We ran HSE06 on r2SCAN geometries on a Ga atom (bonded to 4 O; to 5 O without the defect; 2.83 Å from the defect) at an O vacancy holding one H (charge +1; as H on metal; the missing O was bonded to 1 In and 2 Ga; nearest metals Ga at 1.6 Å, In at 2.2 Å, Ga at 2.8 Å, In at 3.4 Å and Ga at 3.6 Å) in amorphous In-Ga oxide (In:Ga = 1:1) (remark: such values missed their lab check; a learned potential made the glass; includes a lasting rearrangement of the glass) and found that its ⁷¹Ga QCC (C_Q) is 11.6 MHz.
We ran HSE06 on r2SCAN geometries on a Ga atom (bonded to 5 O at 1.87 to 2.17 Å) in amorphous In-Ga-Zn oxide (In:Ga:Zn = 3:2:1) (defect-free, quenched sample 6) (remark: such values missed their lab check; a learned potential made the glass; the sign means little, as η is near 1) and found that its ⁷¹Ga QCC (C_Q) is -13.7 MHz.
We ran LAK on r2SCAN geometries on a Ga atom (bonded to 4 O; 3.93 Å from the defect) at an O vacancy (charge 0; the missing O was bonded to 2 In, 1 Ga and 1 Zn; nearest metals In at 1.7 Å, Zn at 1.9 Å, Ga at 2.1 Å, In at 2.7 Å and Zn at 3.7 Å) in amorphous In-Ga-Zn oxide (In:Ga:Zn = 2:1:3) (remark: such values missed their lab check; a learned potential made the glass; the sign means little, as η is near 1) and found that its ⁷¹Ga QCC (C_Q) is -13.3 MHz.
When a Ga atom (bonded to 4 O; 3.79 Å from the defect) at an O vacancy holding one H (charge -1; as H on metal; the missing O was bonded to 3 Ga; nearest metals Ga at 1.4 Å, Ga at 1.7 Å, Ga at 2.1 Å, Ga at 3.1 Å and Ga at 3.5 Å) in Ga2O3 (amorphous) is calculated with LAK on r2SCAN geometries (remark: such values missed their lab check; a learned potential made the glass; metals trap two of the electrons), the ⁷¹Ga QCC (C_Q) is 14.3 MHz.
We ran r2SCAN on a Ga atom (neighbours O at 1.85, 1.85, 2.03 and 2.12 Å; H at 1.66 Å; nearest metal In at 3.04 Å; 1.66 Å from the defect) at an O vacancy holding two H (charge +2; as one H on metal and a hydroxyl; the missing O was bonded to 3 In and 1 Ga; nearest metals Ga at 1.8 Å, In at 2.2 Å, In at 2.5 Å, In at 2.8 Å and In at 3.6 Å) in In-Ga-Zn oxide (amorphous, 10:1:1 metal atomic ratio) (remark: such values missed their lab check; a learned potential made the glass; includes a lasting rearrangement of the glass) and found that its ⁷¹Ga QCC (C_Q) is 15.9 MHz and its quadrupolar asymmetry is 0.65.
When a Ga atom (bonded to 4 O; 2.98 Å from the defect) at interstitial H (charge -1; as H on metal; nearest metals Zn at 1.6 Å, Ga at 1.9 Å, Ga at 3.0 Å, Ga at 3.1 Å and Ga at 3.2 Å) in In-Ga-Zn oxide (amorphous, 1:2:1 metal atomic ratio) is calculated with HSE06 on r2SCAN geometries (remark: such values missed their lab check; a learned potential made the glass; usually not the lowest form at this charge), the ⁷¹Ga QCC (C_Q) is 18.6 MHz.
We ran LAK on r2SCAN geometries on a Ga atom (bonded to 4 O; 3.40 Å from the defect) at an O vacancy with one H 2.4 Å away (charge -1; as H on metal; the missing O was bonded to 1 Ga and 2 Zn; the metals nearest to the vacant site are Ga at 1.4 Å, Zn at 1.6 Å, Zn at 1.7 Å, Ga at 3.3 Å and Ga at 3.4 Å) in amorphous Ga-Zn-O with Ga:Zn = 1:1 (remark: such values missed their lab check; a learned potential made the glass; metals trap two of the electrons) and found that its ⁷¹Ga QCC (C_Q) is 14.9 MHz.
We ran LAK on r2SCAN geometries on a Ga atom (bonded to 4 O; 3.20 Å from the defect) at an O vacancy holding one H (charge +1; as H on metal; the missing O was bonded to 1 In and 2 Ga; nearest metals Ga at 1.8 Å, Ga at 1.9 Å, In at 2.4 Å, Ga at 3.2 Å and Ga at 3.5 Å) in In-Ga-Zn oxide (amorphous, 1:4:1 metal atomic ratio) (remark: such values missed their lab check; a learned potential made the glass) and found that its ⁷¹Ga QCC (C_Q) is -13.8 MHz.
When a Ga atom (bonded to 4 O; to 5 O without the defect; 2.77 Å from the defect) at an O vacancy with one H 4.1 Å away (charge -1; as H on metal; the missing O was bonded to 2 Ga and 1 Zn; the metals nearest to the vacant site are Zn at 1.3 Å, Ga at 1.4 Å, Ga at 2.5 Å, Ga at 3.3 Å and Ga at 3.7 Å) in amorphous Ga-Zn-O with Ga:Zn = 2:1 is calculated with HSE06 on r2SCAN geometries (remark: such values missed their lab check; a learned potential made the glass; metals trap two of the electrons; includes a lasting rearrangement of the glass), the ⁷¹Ga QCC (C_Q) is -31.5 MHz.
When a Ga atom (bonded to 5 O at 1.87 to 2.04 Å) (the higher in coupling of 2 such) in amorphous Ga-Zn-O with Ga:Zn = 5:1 (defect-free, quenched sample 7) is calculated with r2SCAN (remark: such values missed their lab check; a learned potential made the glass), the ⁷¹Ga QCC (C_Q) is 7.7 MHz and the quadrupolar asymmetry is 0.70.
We ran LAK on r2SCAN geometries on a Ga atom (bonded to 6 O; 3.92 Å from the defect) at an O vacancy (charge 0; the missing O was bonded to 3 Ga; nearest metals Ga at 1.4 Å, Ga at 1.8 Å, Ga at 2.2 Å, Ga at 3.4 Å and Ga at 3.4 Å) in amorphous In-Ga-O with In:Ga = 1:5 (remark: such values missed their lab check; a learned potential made the glass) and found that its ⁷¹Ga QCC (C_Q) is 19.4 MHz.
We ran HSE06 on r2SCAN geometries on a Ga atom (bonded to 4 O; 3.87 Å from the defect) at an O vacancy (charge +2; the missing O was bonded to 1 Ga and 2 Zn; nearest metals Zn at 1.9 Å, Ga at 2.2 Å, Zn at 2.6 Å, Ga at 3.2 Å and Ga at 3.9 Å) in amorphous Ga-Zn-O with Ga:Zn = 1:2 (remark: such values missed their lab check; a learned potential made the glass; includes a lasting rearrangement of the glass; the sign means little, as η is near 1) and found that its ⁷¹Ga QCC (C_Q) is 18.9 MHz.
We ran HSE06 on r2SCAN geometries on a Ga atom (bonded to 4 O at 1.82 to 1.89 Å) in amorphous In-Ga-O with In:Ga = 1:2 (defect-free, quenched sample 7) (remark: such values missed their lab check; a learned potential made the glass) and found that its ⁷¹Ga QCC (C_Q) is -15.3 MHz.
We ran r2SCAN on a Ga atom (neighbours O at 1.80, 1.89 and 1.92 Å; H at 1.59 and 2.01 Å; nearest metal Ga at 2.91 Å; 1.59 Å from the defect) at an O vacancy holding two H (charge 0; as two H on metals; the missing O was bonded to 2 In and 1 Ga; nearest metals Ga at 1.8 Å, In at 2.1 Å, In at 2.5 Å, Ga at 3.0 Å and Zn at 3.0 Å) in amorphous In-Ga-Zn oxide (In:Ga:Zn = 2:3:1) (remark: such values missed their lab check; a learned potential made the glass) and found that its ⁷¹Ga QCC (C_Q) is 16.3 MHz and its quadrupolar asymmetry is 0.72.
When a Ga atom (bonded to 5 O; 3.46 Å from the defect) at interstitial H (charge +1; as a hydroxyl; nearest metals Ga at 2.4 Å, Ga at 2.6 Å, Ga at 2.8 Å, In at 3.1 Å and Zn at 3.1 Å) in amorphous In-Ga-Zn oxide (In:Ga:Zn = 2:1:1) is calculated with HSE06 on r2SCAN geometries (remark: such values missed their lab check; a learned potential made the glass), the ⁷¹Ga QCC (C_Q) is 21.5 MHz.
We ran LAK on r2SCAN geometries on a Ga atom (neighbours O at 1.83, 1.85, 1.88 and 2.00 Å; nearest metal Zn at 3.10 Å; 2.0 Å from the defect) at an O vacancy (charge +2; the missing O was bonded to 1 Ga and 3 Zn; nearest metals Ga at 2.0 Å, Zn at 2.1 Å, Zn at 2.7 Å, Zn at 2.8 Å and Ga at 3.4 Å) in amorphous In-Ga-Zn oxide (In:Ga:Zn = 1:3:6) (remark: such values missed their lab check; a learned potential made the glass) and found that its ⁷¹Ga QCC (C_Q) is 20.5 MHz and its quadrupolar asymmetry is 0.41.
When a Ga atom (bonded to 5 O; to 4 O without the defect; 2.80 Å from the defect) at an O vacancy holding two H (charge 0; as two H on metals; the missing O was bonded to 2 In and 2 Ga; nearest metals In at 1.9 Å, Ga at 2.1 Å, In at 2.1 Å, Ga at 2.9 Å and Ga at 3.4 Å) in amorphous In-Ga-O with In:Ga = 2:1 is calculated with r2SCAN (remark: such values missed their lab check; a learned potential made the glass; includes a lasting rearrangement of the glass), the ⁷¹Ga QCC (C_Q) is 29.3 MHz and the quadrupolar asymmetry is 0.29.
We ran r2SCAN on a Ga atom (bonded to 4 O at 1.81 to 1.88 Å) (the higher in coupling of 2 such) in amorphous Ga-Zn-O with Ga:Zn = 1:5 (defect-free, quenched sample 5) (remark: such values missed their lab check; a learned potential made the glass) and found that its ⁷¹Ga QCC (C_Q) is 16.3 MHz and its quadrupolar asymmetry is 0.69.
When a Ga atom (bonded to 3 O and 1 H; to 4 O without the defect; 1.74 Å from the defect) at an O vacancy holding one H (charge +1; as H on metal; the missing O was bonded to 3 Ga; nearest metals Ga at 1.8 Å, Ga at 1.8 Å, Ga at 3.3 Å, Ga at 3.4 Å and Ga at 3.4 Å) in amorphous In-Ga-Zn oxide (In:Ga:Zn = 1:3:2) is calculated with HSE06 on r2SCAN geometries (remark: such values missed their lab check; a learned potential made the glass), the ⁷¹Ga QCC (C_Q) is 25.5 MHz.
We ran LAK on r2SCAN geometries on a Ga atom (neighbours O at 1.80, 1.84, 1.85 and 1.91 Å; nearest metal In at 3.11 Å; 3.76 Å from the defect) at interstitial H (charge +1; as a hydroxyl; nearest metals Ga at 2.4 Å, Ga at 2.6 Å, In at 2.8 Å, In at 3.1 Å and Zn at 3.3 Å) in underdense amorphous InGaZnO4 of density 5.24 g/cm³ (remark: such values missed their lab check; a learned potential made the glass; includes a lasting rearrangement of the glass) and found that its ⁷¹Ga QCC (C_Q) is -14.6 MHz and its quadrupolar asymmetry is 0.78.